Computed values

Formula, Symmetry, System, Functional, Calculated band-gap energy [eV], measured
3C-SiC(1 1 0), "F-43m, no. 216", "H-passivated thin film, t = 6.2 Å", DFT-PBEsol, 2.3, "bulk SiC (beta, F-43m): band gap = 2.4 eV"
Al4AsPSb2, "P-42m, no. 111", -, DFT-PBE, 0.7, -
PdTeS, "Pca2_1, no. 29", -, HSEsol, 0.0, -
YTaO4, P21, -, HSE06@PBE, 5.0, YTaO4 (phase not stated): optical gap = 5.1 eV (absorbance spectrum)
GaAl2As2P(11-20), "P3m1, no. 156", 4.0-Å-thick slab, DFT-PBEsol, 1.8, -
In6PN5(10-10), "P31m, no. 157", 16.4-Å-thick slab, DFT-PBEsol, 0.3, -
BiSbSe3, R3m, "sheet, 3 layers", DFT (LDA), 0.2, -
In2AlSe3, -, two-dimensional (2D) nanosheet, HSE06@PBE, 2.8, -